| formula | space group | system | theory | remark | result |
|---|---|---|---|---|---|
| polar orthorhombic (Pca21) ZrO2 with Ca on 3.12% of the cation sites and compensating vacancies on 1.56% of the O sites | - | (111) film at -1% biaxial strain, one quasi-random Zr31CaO63 cell | HSE06 on r2SCAN+rVV10 geometries | not checked against measurements | calculated band gap (counting any defect levels) 5.04 eV |
| C adatom on fcc Al(100), one per surface cell | - | surface area per cell: 128 Å² | LAK + Boltzmann transport | the same calculation in r2SCAN missed its lab check | diffuseness 1 - p of electron scattering (share of drift momentum lost, 0 if specular) 0.381; added resistivity times thickness per surface of a thick film 4.41 μΩ cm nm; diffuse-scattering cross-section per defect 40.0 Å²; rise in resistivity times thickness over the clean surface's, scaled to one defect per nm² 4.63 μΩ cm nm |
| WO(C2H5)Cl3 on the (110) surface of tungsten | - | - | optB88-vdW//rev-vdW-DF2 | the same calculation in rev-vdW-DF2 missed its lab check; some starts fell apart, so it may be short-lived | formation energy (against W(s), CH4(g), HCl(g), H2O(g) and H2(g)) -4.11 eV |
| hexagonal LaHg3 | P63/mmc, hexagonal | r2SCAN lattice parameters and atomic positions | LAK | - | product ρλ of resistivity and mean free path (constant mean free path, along a) 15.6 ×10⁻¹⁶ Ω m²; product ρλ of resistivity and mean free path (constant mean free path, along c) 15.4 ×10⁻¹⁶ Ω m²; product ρλ of resistivity and mean free path (constant mean free path, from the conductivity's mean over directions) 15.6 ×10⁻¹⁶ Ω m² |
| gas-phase reaction HfCp2Cl2 + SiH(OSiH3)3 → HfHCp2Cl + SiCl(OSiH3)3 | - | second reactant: a molecular model of a hydride; surface modeled: silica | r2SCAN-D4//ωB97X-D3(BJ) | not checked against measurements | reaction enthalpy at 298 K 63.4 kJ/mol |
| 4H-SiC | - | Be_C, k-type C site, M = 0 μB (q = +2), M = 1 μB (q = +1), metastable structure at q = +1 | r²SCAN | it has rearranged away from the named sites; one charge is never the lowest (negative U); such barriers missed their lab check, and real ones can be far lower | classical capture barrier from the configuration-coordinate curves (electron capture at charge +2) 1.01 eV; Marcus capture barrier (electron capture at charge +2) 0.62 eV; classical capture barrier from the configuration-coordinate curves (hole capture at charge +1) 0.15 eV; Marcus capture barrier (hole capture at charge +1) 0.14 eV |
| the gas-phase reaction Ru(EtCp)2 + SiH(NH2)3 → RuH(EtCp) + Si(NH2)3(cyclo[C(CH2CH3)CHCHCHCH]) | - | second reactant: a molecular model of a hydride on nitride; surface modeled: silicon nitride | ωB97X-D3(BJ) | - | reaction entropy at 298 K and 1 bar 46.6 J/(mol K); zero-point contribution to the reaction enthalpy -10.5 kJ/mol |
| gaseous Mo(C4H6)(CO) | - | name: (butadiene)(carbonyl)molybdenum | B2GP-PLYP-D3(BJ)//ωB97X-D3(BJ) | not checked against measurements; a ground state's spin is unsure | adiabatic ionization energy 6.75 eV; adiabatic electron affinity 0.88 eV; anion vertical detachment energy 0.85 eV |
| gaseous CuCl(PF3) | - | name: chloro(trifluorophosphine)copper | ωB97M-V//ωB97X-D3(BJ) | not checked against measurements; the double hybrid and the other functionals disagree | adiabatic ionization energy 9.91 eV |
| H-transfer step from adsorbed SiH2N(CH3)2 to the Mo(321) surface, SiH2N(CH3)2* → SiHN(CH3)2* + H* | - | - | rev-vdW-DF2 | this method missed its lab check | activation barrier from the adsorbed reactant 0.11 eV |
| quartz (SiO2) | P3221, trigonal | N_i, charge -2, spin 1/2, about C1 symmetry, nucleus: O with 2 Si at 1.58 to 1.74 Å, 2.57 Å from the atom with the most spin | r2SCAN on HSE06 geometries | this charge is never the stable one | quadrupole coupling eQVzz/h of ¹⁷O -4.62 MHz; net spin on the atom (in its Voronoi cell) 0.005 electrons |
| gas-phase reaction In(mmp)3 → In(mmp)2 + mmp | - | mmp: 1-methoxy-2-methyl-2-propoxo | a collision-limit estimate on ωB97M(2)//PBE0-D3(BJ) | not checked against measurements | log10 of an upper bound on the high-pressure rate constant in s⁻¹ (200 °C) -19.3; log10 of an upper bound on the high-pressure rate constant in s⁻¹ (300 °C) -12.1; log10 of an upper bound on the high-pressure rate constant in s⁻¹ (400 °C) -7.1 |
| InGaZnO4 in the amorphous state | - | Ga atom (bonded to 4 O; 2.89 Å from the defect) at an O vacancy (charge 0; the missing O was bonded to 3 In and 1 Ga; nearest metals In at 1.9 Å, In at 2.0 Å, In at 2.5 Å, Ga at 2.5 Å and Ga at 2.9 Å) | LAK on r2SCAN geometries | such values missed their lab check; a learned potential made the glass | quadrupole coupling C_Q of ⁷¹Ga -11.2 MHz |
| HfF4(100) plus one HfF4 unit | - | ligand transfer F* + SiCl4 → Cl* + SiFCl3, which hands Cl to the added Hf atom (originally bonded to 6 F), A = 1.52 nm² per surface cell | r2SCAN+rVV10 | - | zero-point correction to the activation barrier (from the adsorbed state) 0.00 eV; zero-point correction to the transition-state energy (relative to the separated reactants) 0.03 eV; zero-point correction to the adsorption energy before reaction 0.02 eV; zero-point correction to the reaction energy (from the separated reactants to the separated products) 0.02 eV |
| the gas-phase dissociative ionization e⁻ + Ta(NtBu)(NEt2) → Ta(NtBu)⁺ + NEt2 + 2 e⁻ | - | - | B2GP-PLYP-D3(BJ)//ωB97X-D3(BJ) | not checked against measurements; a ground state's spin is unsure | thermochemical threshold energy at 0 K 10.66 eV |
| OsH2⁻ formation by gas-phase elimination of atomic H from OsH3⁻ | - | - | ωB97M-V//ωB97X-D3(BJ) | not checked against measurements; a ground state's spin is unsure | dissociation energy at 0 K 2.71 eV |